Computed values

SnGeTe2 in P4/mmm, tetragonal, +3% (001) biaxial strain | vdW-DF2 | elastic strain energy: 17.24 meV atom⁻¹ | average of the two in-plane principal stresses (tension taken as positive): 2.494 GPa
Pb2FeNbO6 in P4/mmm, +1.6% biaxial strain in the (001) plane, other dimensions held | MACE-MPA-0 (machine-learned potential) | elastic strain energy: 7.893 meV atom⁻¹ | average of the two in-plane principal stresses (tension taken as positive): 5.670 GPa
CoRuTaTi in P4mm, tetragonal, +3% (110) biaxial strain | MACE-MPA-0 (machine-learned potential) | elastic strain energy: 17.75 meV atom⁻¹ | average of the two in-plane principal stresses (tension taken as positive): 6.326 GPa
Cd2OS in P3m1, trigonal, +1.2% (0001) biaxial strain | optB86b-vdW | elastic strain energy: 1.629 meV atom⁻¹ | average of the two in-plane principal stresses (tension taken as positive): 1.105 GPa
NaMgAs in P4/nmm, +1.5% uniaxial strain along [001], other dimensions held | GGA-PBE | elastic strain energy: 0.802 meV atom⁻¹ | uniaxial stress (+ tensile, − compressive): 0.900 GPa
Si2GeO6 in C222, orthorhombic, +2% biaxial strain parallel to (010), zero out-of-plane strain | rigid-ion Morse (force field) | elastic strain energy: 10.52 meV atom⁻¹ | average of the two in-plane principal stresses (tension taken as positive): 5.463 GPa
WRu3O8 in R-3, rhombohedral, +2.4% biaxial strain parallel to (0001), zero out-of-plane strain | GGA-PBEsol (remark: doubtful) | elastic strain energy: 22.09 meV atom⁻¹
alpha-MgLiP, +0.5% uniaxial strain parallel to [110] | PET-OMat-S (machine-learned potential) | elastic strain energy: 0.139 meV atom⁻¹ | uniaxial stress (+ tensile, − compressive): 0.498 GPa
Cu4PtCo2 in R3m, rhombohedral, -2.4% (0001) biaxial strain | EAM (force field) | elastic strain energy: 13.51 meV atom⁻¹ | average of the two in-plane principal stresses (tension taken as positive): -8.021 GPa
NbTaTiN3 in Pmm2, orthorhombic, -2% uniaxial strain parallel to [001] | PET-MAD-S 1.6 (machine-learned potential) | elastic strain energy: 6.977 meV atom⁻¹ | uniaxial stress (+ tensile, − compressive): -10.78 GPa
Pb4SSe3 in P4/mmm, tetragonal, -3% uniaxial strain parallel to [001] | GGA-PBEsol (remark: doubtful) | elastic strain energy: 12.67 meV atom⁻¹
Sn3Ge3Si4 in Imm2, +3.6% biaxial strain in the (100) plane, other dimensions held | PET-OMAD-S (machine-learned potential) | elastic strain energy: 27.20 meV atom⁻¹ | average of the two in-plane principal stresses (tension taken as positive): 4.537 GPa
AgNbZrLi in Pmm2, orthorhombic, +2% (100) biaxial strain | PET-OMat-S (machine-learned potential) | elastic strain energy: 6.725 meV atom⁻¹ | average of the two in-plane principal stresses (tension taken as positive): 2.868 GPa
ScIn2GaN4 in Cmmm, -1.2% biaxial strain in the (001) plane | GGA-PBE | elastic strain energy: 3.285 meV atom⁻¹ | average of the two in-plane principal stresses (tension taken as positive): -3.629 GPa
ZnCdMg6O8 in P2/m, monoclinic, +0.5% (010) biaxial strain | r²SCAN | elastic strain energy: 0.467 meV atom⁻¹ | average of the two in-plane principal stresses (tension taken as positive): 1.796 GPa
TiSi2O6 in C222, orthorhombic, -2.4% [010] uniaxial strain, lateral dimensions fixed | rigid-ion Morse (force field) | elastic strain energy: 4.446 meV atom⁻¹ | uniaxial stress (+ tensile, − compressive): -3.772 GPa